{"formula": "tetragonal NpIr2Ge2", "sg": "#139", "xc": "DFT-PBEsol", "lowest optical-branch frequency at the BZ center (negative for an imaginary mode) [cm⁻¹]": 90.27}
{"formula": "monoclinic Pb5SnS5Se", "sg": "#6", "xc": "hybrid DFT (HSE06)", "ΔEf [eV atom⁻¹]": -0.5}